First-principles data

1. polar orthorhombic (Pca21) ZrO2 with V on 3.12% of the cation sites and N on 1.56% of the anion sites, stress-free, one quasi-random Zr31VO63N cell, single domain, axis 1 the long one and 3 along the polarization as counted from fluorite: PBEsol (remark: not checked against measurements) e31 -2.00 C/m², e32 -2.05 C/m², e15 -0.36 C/m², e24 0.75 C/m²
2. Y,V-codoped polar orthorhombic Hf$_{0.5}$Zr$_{0.5}$O$_{2}$ (Pca2₁) with 9.38% Y and 9.38% V on the cation sites, cell and ions relaxed to zero stress, single Hf$_{13}$Zr$_{13}$Y$_{3}$V$_{3}$O$_{64}$ SQS cell, single-domain state, 1 along the long axis, 3 along P measured from the fluorite phase: r2SCAN+rVV10 (remark: not checked against measurements; the polar phase is strongly distorted) e31 -3.21 C/m², e32 -2.72 C/m², e15 -0.96 C/m², e24 0.71 C/m²
3. polar orthorhombic (Pca21) Hf0.75Zr0.25O2 with Sc on 12.5% of the cation sites and compensating vacancies on 3.12% of the O sites, stress-free, one quasi-random Hf21Zr7Sc4O62 cell, single domain, axis 1 the long one and 3 along the polarization as counted from fluorite: PBEsol (remark: not checked against measurements) e31 0.23 C/m², e32 -1.25 C/m², e15 0.08 C/m², e24 0.77 C/m²